Formula, Functional, Remark, Result
melt-quenched amorphous Al33.9Zr5.1O61, r2SCAN with HSE06's shift, a learned potential made the glass, calculated E_Tauc 5.58 eV; real part of the refractive index at 633 nm 1.767
melt-quenched amorphous Hf20.1Ta11.3O68.6, r2SCAN with HSE06's shift, a learned potential made the glass, calculated E_Tauc 4.73 eV; real part of the refractive index at 633 nm 2.134
glassy Hf-Zr-Y-Si-O (cation ratio Hf:Zr:Y:Si = 49:31:11:9), r2SCAN with HSE06's shift, a learned potential made the glass, calculated E_Tauc 5.33 eV; real part of the refractive index at 633 nm 2.058
melt-quenched amorphous Sn24.6Ga7.6Ge2.4O65.4, r2SCAN with HSE06's shift, a learned potential made the glass, real part of the refractive index at 633 nm 2.038
melt-quenched amorphous AsSe (atomic ratio As:Se = 23:77), r2SCAN, a learned potential made the glass, static dielectric constant ε0 8.90
melt-quenched amorphous GaGeTe (atomic ratio Ga:Ge:Te = 5:18:77), r2SCAN+rVV10, a learned potential made the glass, dens. 5.495 g/cm3; Young's modulus 20.8 GPa; average CN 2.61; mean bond length ⟨d⟩ 2.708 Å; formation energy E_f 0.0293 eV atom⁻¹
melt-quenched amorphous GeAsSbTeSe (atomic ratio Ge:As:Sb:Te:Se = 6:37:17:18:22), r2SCAN+D3, a learned potential made the glass, energy of formation 0.0135 eV atom⁻¹
melt-quenched amorphous AsSe (atomic ratio As:Se = 35:65), r2SCAN, a learned potential made the glass, static dielectric constant ε0 10.8